First-principles data

RPBE//rev-vdW-DF2 predicts that the N2O* → N2* + O* step on the (0001) facet of Ru precovered with 1.3 DMBD per nm² (1.59 nm² cell, dmbd: 2,3-dimethylbutadiene) (remark: the clean surface's value is doubtful; the clean surface's cell may differ in width) has a transition-state energy relative to that on the clean surface, both referenced to the gas phase of 0.05 eV.

RPBE//rev-vdW-DF2 predicts that the dissociation of adsorbed H2O2 into adsorbed OOH and H on Rh(111) with 1.9 preadsorbed Cp ligands per nm² (supercell area of 1.57 nm²) (remark: a reactant or product has no intact minimum; the clean surface's value is doubtful; the clean surface's cell may differ in width; further bonds break past the saddle) has a transition-state energy relative to that on the clean surface, both referenced to the gas phase of -0.04 eV.

optB88-vdW//rev-vdW-DF2 gives the reaction Ir(cod)(Cp)* → Ir(cyclo[CCHCHCHCH])(cod)* + H* on Ir(211) precovered with 7.7 O per nm² (1.82 nm² cell, cod: 1,5-cyclooctadiene) (remark: the same calculation in rev-vdW-DF2 missed its lab check on clean surfaces' barriers; the barrier may be too low, as DFT didn't follow the whole path; the clean surface was searched harder than the layer; it binds differently on the clean surface; the clean surface's value is doubtful) a transition-state energy relative to that on the clean surface, both referenced to the gas phase of 1.11 eV.

r2SCAN+rVV10//rev-vdW-DF2 gives the elementary step CH3CH2OH* → CH2CH2OH* + H* on Cl-covered Mo(110) with 8.9 preadsorbed Cl atoms per nm² (supercell area of 1.12 nm²) (remark: the same calculation in rev-vdW-DF2 missed its lab check on clean surfaces' barriers; the layer rearranges into a higher form than its reference, and a lower one may exist; it binds differently on the clean surface) a transition-state energy relative to that on the clean surface, both referenced to the gas phase of 1.82 eV.